{"compound": "In on Si's site near the interface of amorphous SiO2 on amorphous InGaZnO4", "system": "5.5 Å into the amorphous SiO2 from interface 1, at a site bonded to 4 O", "method": "DFT-HSE06", "remark": "one site in one model", "net spin moment of the cell at charge -1 [Bohr magnetons]": 0.00, "d_min of the In atom (bond to O, q = -1) [Å]": 1.971, "atomic charge of In in the intrinsic atomic orbital basis, charge state -1 [e]": 1.36}